First-principles data

Calculations on interstitial Ir in beta-silicon nitride (net spin 1 μB at charge -2 and 0 μB at charge -3, in a metastable form at charge -2) with HSE (remark: one charge is never the lowest (negative U); the carrier changes its orbital on the way; such barriers missed their lab check, and real ones can be far lower) yield a ΔE$_{b}$ for electron capture, q = -2 (classical, from potential energy curves along the configuration coordinate) of 0.10 eV, a Marcus barrier for electron capture in charge state -2 of 0.14 eV and a non-radiative hole-capture barrier by Marcus theory, starting from charge state -3 of 1.53 eV.